CCSD(T)//ωB97X-D3(BJ) predicts that gaseous HfCp (name: (cyclopentadienyl)hafnium) (remark: not checked against measurements; spin-contaminated; more diffuse functions might bind the anion more) has an adiabatic electron affinity (EA_a) of 0.39 eV and a vertical detachment energy of the anion of 0.35 eV.
ωB97M-V//ωB97X-D3(BJ) gives gaseous Ta(OH)3 (name: trihydroxotantalum) (remark: not checked against measurements; the ion is at best metastable) an adiabatic electron affinity (EA_a) of -0.11 eV and a vertical detachment energy of the anion of 0.64 eV.
CCSD(T)//ωB97X-D3(BJ) gives gaseous RhF (name: rhodium monofluoride) (remark: not checked against measurements; a ground state's spin is unsure) an adiabatic electron affinity (EA_a) of 1.35 eV.
CCSD(T)//ωB97X-D3(BJ) predicts that gaseous CH2ClCH2Cl (name: 1,2-dichloroethane) (remark: not checked against measurements) has an AEA to a weakly bound anionic complex of fragments of 0.48 eV and a vertical detachment energy (VDE) of the anion as a loosely bound fragment complex of 3.47 eV.
PBE0-D3(BJ)//ωB97X-D3(BJ) predicts that gaseous tfac (name: the neutral radical of the trifluoroacetylacetonato ligand) (remark: this method's mean absolute error is over its lab check's limit) has an adiabatic electron affinity (EA_a) of 3.40 eV.
ωB97M-V//ωB97X-D3(BJ) gives gaseous SnH3Et (name: ethyltrihydridotin) (remark: not checked against measurements; the ion is at best metastable) an adiabatic electron affinity (EA_a) of -0.60 eV and a vertical detachment energy of the anion of 0.88 eV.
B2GP-PLYP-D3(BJ)//ωB97X-D3(BJ) predicts that gaseous ZnEt2(OH2) (name: aquadiethylzinc) (remark: not checked against measurements; the ion is at best metastable; a dipole-bound anion wouldn't show in this basis) has an AEA to a weakly bound anionic complex of fragments of -0.36 eV.
ωB97M-V//ωB97X-D3(BJ) gives gaseous Ta(OEt)3 (name: triethoxotantalum) (remark: not checked against measurements; the ion is at best metastable) an adiabatic electron affinity (EA_a) of -0.42 eV.
B2GP-PLYP-D3(BJ)//ωB97X-D3(BJ) gives gaseous IrOI (name: iodooxoiridium) (remark: not checked against measurements; a ground state's spin is unsure; spin-contaminated) an adiabatic electron affinity (EA_a) of 2.62 eV.
PBE0-D3(BJ)//ωB97X-D3(BJ) gives gaseous Ni(CO)3(PF3) (name: tricarbonyl(trifluorophosphine)nickel) (remark: not checked against measurements) an adiabatic electron affinity (EA_a) of 0.41 eV and a vertical detachment energy of the anion of 2.83 eV.
CCSD(T)//ωB97X-D3(BJ) gives gaseous TiEtCl (name: chloro(ethyl)titanium) (remark: not checked against measurements; a ground state's spin is unsure) an adiabatic electron affinity EA_ad (anion undergoes rearrangement) of 0.66 eV and a vertical electron detachment energy of the rearranged anion of 0.90 eV.
CCSD(T)//ωB97X-D3(BJ) predicts that gaseous Co(allyl) (name: (allyl)cobalt) (remark: not checked against measurements; a ground state's spin is unsure) has an adiabatic electron affinity (EA_a) of 0.78 eV and a vertical detachment energy of the anion of 0.94 eV.
ωB97M-V//ωB97X-D3(BJ) gives gaseous CHF2CF2CHF2 (name: 1,1,2,2,3,3-hexafluoropropane) (remark: not checked against measurements; the ion is at best metastable) an AEA to a weakly bound anionic complex of fragments of -0.08 eV.
ωB97M-V//ωB97X-D3(BJ) predicts that gaseous InMe2(CO) (name: carbonyldimethylindium) (remark: not checked against measurements) has an adiabatic electron affinity (EA_a) of 1.18 eV.
ωB97M-V//ωB97X-D3(BJ) gives gaseous CF3CFCCCF3 (remark: not checked against measurements) an adiabatic electron affinity (EA_a) of 2.85 eV.
ωB97M-V//ωB97X-D3(BJ) gives gaseous TaCl3(NEtMe) (name: trichloro(ethylmethylamido)tantalum) (remark: not checked against measurements; a ground state's spin is unsure; spin-contaminated) an adiabatic electron affinity (EA_a) of 1.13 eV and a vertical detachment energy of the anion of 1.74 eV.
B2GP-PLYP-D3(BJ)//ωB97X-D3(BJ) predicts that gaseous SiH(NHMe) (name: hydrido(methylamido)silicon) (remark: not checked against measurements; more diffuse functions might bind the anion more; the ion is at best metastable) has an adiabatic electron affinity (EA_a) of -0.08 eV and a vertical detachment energy of the anion of 0.14 eV.
ωB97M-V//ωB97X-D3(BJ) gives gaseous GeMe2(NHtBu) (name: (tert-butylamido)dimethylgermanium) (remark: not checked against measurements) an adiabatic electron affinity (EA_a) of 1.35 eV.
B2GP-PLYP-D3(BJ)//ωB97X-D3(BJ) gives gaseous BF2Cl (name: chlorodifluoroborane) (remark: not checked against measurements; the ion is at best metastable) an adiabatic electron affinity (EA_a) of -0.21 eV and a vertical detachment energy of the anion of 1.54 eV.
ωB97M-V//ωB97X-D3(BJ) gives gaseous Y(EtCp)3 (name: tris(ethylcyclopentadienyl)yttrium) (remark: not checked against measurements; more diffuse functions might bind the anion more) an adiabatic electron affinity (EA_a) of 0.21 eV and a vertical detachment energy of the anion of 0.16 eV.
ωB97M-V//ωB97X-D3(BJ) gives gaseous CH3CH2CCCH2CH2 (remark: not checked against measurements) an adiabatic electron affinity (EA_a) of 0.17 eV.
ωB97M-V//ωB97X-D3(BJ) gives gaseous AlMe(dmp) (name: (3-dimethylaminopropyl)(methyl)aluminium) (remark: not checked against measurements) an adiabatic electron affinity (EA_a) of 0.31 eV.
r2SCAN-D4//ωB97X-D3(BJ) gives gaseous SeOF3 (name: trifluorooxoselenium) (remark: this method's mean absolute error is over its lab check's limit) an adiabatic electron affinity (EA_a) of 4.87 eV.
B2GP-PLYP-D3(BJ)//ωB97X-D3(BJ) predicts that gaseous GeMe3Cl (name: chlorotrimethylgermane) (remark: not checked against measurements; the ion is at best metastable; a dipole-bound anion wouldn't show in this basis) has an AEA to a weakly bound anionic complex of fragments of -0.48 eV.
r2SCAN-D4//ωB97X-D3(BJ) predicts that gaseous Me2SO2 (name: dimethyl sulfone) (remark: not checked against measurements; the ion is at best metastable; a dipole-bound anion wouldn't show in this basis) has an AEA to a weakly bound anionic complex of fragments of -0.35 eV.
CCSD(T)//ωB97X-D3(BJ) predicts that gaseous C6H5I (name: iodobenzene) (remark: not checked against measurements) has an adiabatic electron affinity (EA_a) of 0.40 eV and a vertical detachment energy of the anion of 1.86 eV.
ωB97M-V//ωB97X-D3(BJ) predicts that gaseous Cr(O)H(OiPr) (name: hydrido(isopropoxo)oxochromium) (remark: not checked against measurements) has an adiabatic electron affinity (EA_a) of 1.71 eV.
ωB97M-V//ωB97X-D3(BJ) predicts that gaseous GeF3(PMe3) (name: trifluoro(trimethylphosphine)germanium) (remark: not checked against measurements) has an AEA to a weakly bound anionic complex of fragments of 3.36 eV.
CCSD(T)//ωB97X-D3(BJ) predicts that gaseous C2F5Br (name: bromopentafluoroethane) (remark: not checked against measurements) has an adiabatic electron affinity (EA_a) of 0.97 eV and a vertical detachment energy of the anion of 3.01 eV.
CCSD(T)//ωB97X-D3(BJ) gives gaseous iPrCp (name: isopropylcyclopentadienyl radical) an adiabatic electron affinity (EA_a) of 1.77 eV.
ωB97M-V//ωB97X-D3(BJ) gives gaseous TaCl4(SMe2) (name: tetrachloro(dimethyl sulfide)tantalum) (remark: not checked against measurements) an adiabatic electron affinity (EA_a) of 1.77 eV.
ωB97M-V//ωB97X-D3(BJ) gives gaseous ZnMe(hmds) (name: (bis(trimethylsilyl)amido)(methyl)zinc) (remark: not checked against measurements; the ion is at best metastable) an adiabatic electron affinity (EA_a) of -0.13 eV and a vertical detachment energy of the anion of 1.01 eV.